At the DFT (PBEsol) level, RuCoNi [I4mm] (on the lattice of FeCoNi) (remark: doubtful) shows a net moment of 0.33 μB/atom. At the PBE+U level, Gd6Pt13Al4 [Im-3m] shows a net moment of 1.87 μB/atom. At the PBE0 level, CdFe2O4 [I41/amd] shows a net moment of 0.00 μB/atom. According to vdW-DF-cx, TaVSn2S6TeSe [P3m1] (+2.4% biaxial strain in the (0001) plane) has a net moment of 0.10 μB/atom.